First-principles data

1. adsorbed C$_{2}$H$_{4}$ on Si(110):H with every surface Si site bearing one H, coverage 0.80 per nm², reacted: C2H5 (with H from the surface, on Si): ωB97M-V//r2SCAN+rVV10 (remark: not checked against measurements; other products may be lower) reactive adsorption energy from the gas (negative if exothermic) -1.54 eV
2. gas-phase reaction e + Os(OH)$_{4}$ → OH⁺ + Os(OH)$_{3}$ + 2e: r2SCAN-D4//ωB97X-D3(BJ) (remark: not checked against measurements; a ground state's spin is unsure) thermochemical threshold energy at 0 K 16.29 eV
3. zinc oxide, B substitutional on Zn, 1×10²⁰ cm⁻³ of defects in the +1 charge state, neglecting phonon-carrier scattering: HSE06 (partly with r2SCAN force constants) + T-matrix and Boltzmann transport (remark: the same calculation in r2SCAN missed its lab check on dopants that give free carriers; the longest shear waves are probably too slow) mean phonon-defect scattering rate from the mass change alone (0.5 THz) 0.0074 ns⁻¹, mean phonon-defect scattering rate from the mass change alone (1 THz) 0.10 ns⁻¹
4. CO2 adsorbed on TiN(111), with a full layer of O in the places of the next N, coverage 1.08 per nm², intact: vdW-DF2 (remark: not checked against measurements; an idealized termination) adsorption energy (negative if bound) -0.21 eV
5. free pair of neutral strontium and hafnium atoms, lowest electronic state found, relative to the separate atoms: scalar-relativistic Hartree-Fock (remark: not checked against measurements) interaction energy (0.35 Å apart) 9278.1 eV, interaction energy (0.4 Å apart) 6353.5 eV, interaction energy (0.45 Å apart) 4483.9 eV, interaction energy (0.5 Å apart) 3206.3 eV, interaction energy (0.6 Å apart) 1674.6 eV, interaction energy (0.7 Å apart) 946.4 eV
6. wurtzite aluminum nitride, H substituting for N (H$_{\mathrm{N}}$), neutral, H relaxed off the site, like an interstitial beside a vacancy, 1e20 defects/cm³: r2SCAN + T-matrix and Boltzmann transport (remark: this method missed its lab check) mean phonon-defect scattering rate from the force-constant change alone (2 THz) 1.8 ns⁻¹, mean phonon-defect scattering rate from the force-constant change alone (3 THz) 15 ns⁻¹, mean phonon-defect scattering rate from the force-constant change alone (4 THz) 110 ns⁻¹, mean phonon-defect scattering rate from the force-constant change alone (6 THz) 150 ns⁻¹, mean phonon-defect scattering rate from the force-constant change alone (8 THz) 100 ns⁻¹, mean phonon-defect scattering rate from the force-constant change alone (12 THz) 110 ns⁻¹
7. amorphous In-Ga-Zn-O (In:Ga:Zn = 1:3:2), O atom (bonded to 1 In and 3 Zn at 2.01 to 2.12 Å), defect-free, quenched sample 4: HSE06 on r2SCAN geometries (remark: such values missed their lab check; a learned potential made the glass) quadrupole coupling C_Q of ¹⁷O -3.40 MHz
8. rock-salt magnesium oxide, Ga substituting for Mg (Ga$_{\mathrm{Mg}}$), charge +1, no free-carrier scattering: PBEsol (partly with r2SCAN force constants) + T-matrix and Boltzmann transport (remark: the same calculation in r2SCAN missed its lab check on dopants that give free carriers; the defect's scattering is probably a little low) threshold defect concentration (lowering the lattice thermal conductivity at 300 K by 10%) 4.3e+19 cm⁻³, threshold defect concentration (lowering the lattice thermal conductivity at 300 K by 50%) 7.4e+20 cm⁻³
9. cation–anion codoped Pca2₁ Hf$_{0.5}$Zr$_{0.5}$O$_{2}$ (Ga on 6.25% of cation sites, F on 3.12% of anion sites), stress-free, one quasi-random Hf15Zr15Ga2O62F2 cell, uniform polarization reversal with the polar and spacer layers swapping roles: DFT-LDA (remark: not checked against measurements) energy of the reversed state relative to the start, with the dopants left in place 36.3 meV per formula unit, spontaneous polarization (half the charge switched along c) 50.5 μC/cm²
10. SiH$_{2}$ adsorbate on non-crystalline SiO$_{2}$ with an areal density of 4.1 OH groups per nm², coverage 0.69 per nm², intact: r2SCAN+rVV10 (remark: this method missed its lab check; one small patch, and a learned potential made the glass; the surface is metastable, as it has a lower form; at best metastable, as a reacted form is lower in r2SCAN+rVV10) adsorption energy (negative if bound) -1.31 eV
11. MoNiP$_{2}$ (P6$_{3}$/mmc, #194), r2SCAN structure: LAK mean Fermi velocity 4.76 ×10⁵ m/s
12. monoclinic ZrO$_{2}$($\bar{1}$11) hydroxylated to 4.5 bridged OH groups/nm², O atom (in C7H12HfNO; bonded to H and Hf, and to Zr of the surface; accepting an H bond from O) of the adsorbed product of the step O-Hf(C5H5)(NMe2)2* + H2O → O-Hf(C5H5)(NMe2)(OH)* + HNMe2 (earlier: HfCp(NMe2)3 binds at O-H and loses NMe2 as HNMe2), coverage 0.75 per nm²: r2SCAN ΔSCF on r2SCAN+rVV10 geometries (remark: its lab check passed, but had no case like this; the product may have lower forms) core-level O 1s binding energy (from the vacuum level of the adsorbate-free surface, calibrated to one measured line) 536.73 eV, core-level O 1s binding-energy shift (relative to the substrate's own line) 2.07 eV, initial-state part of the O 1s shift (relative to the substrate's own line) 1.04 eV, final-state (screening) part of the O 1s shift (relative to the substrate's own line) 1.03 eV
13. gas-phase dissociative electron attachment e⁻ + MoO(OMe) → Mo(OMe) + O⁻: B2GP-PLYP-D3(BJ)//ωB97X-D3(BJ) (remark: not checked against measurements) thermochemical threshold energy at 0 K 5.58 eV
14. amorphous In-Ga-Zn oxide (In:Ga:Zn = 5:1:6), O atom (bonded to 1 In and 3 Zn; 2.78 Å from the defect) at an O vacancy holding two H (charge 0; as two H on metals; the missing O was bonded to 3 In; nearest metals In at 2.0 Å, In at 2.4 Å, In at 2.5 Å, In at 2.6 Å and In at 3.1 Å): r2SCAN meta-GGA (remark: not checked against measurements; a learned potential made the glass; includes a lasting rearrangement of the glass; with the core hole its sign may differ) initial-state O 1s binding-energy shift (relative to its element's mean in the defect-free film) 0.19 eV, initial-state O 1s binding-energy shift (relative to the same atom without the defect) -0.31 eV
15. pseudomorphically strained Nb thin film on an adsorbate-free cubic TaN(100) substrate: GGA-PBEsol (remark: the same calculation in r2SCAN+rVV10 missed its lab check on wetting; a layer relaxed to another structure in this method; a soft, vacancy-free slab, unlike the real crystal; the slab's layers can slide, which moves energies by 0.2 eV) energy per atom to add monolayer 3 from the unstrained bulk metal -0.09 eV
16. a-InGaZnO$_{4}$ (cooling rate 270 K/ps), O atom (bonded to 2 In and 2 Zn at 1.98 to 2.27 Å), defect-free, quenched sample 5: LAK on r2SCAN geometries (remark: such values missed their lab check; a learned potential made the glass; the sign means little, as η is near 1) quadrupole coupling C_Q of ¹⁷O -1.18 MHz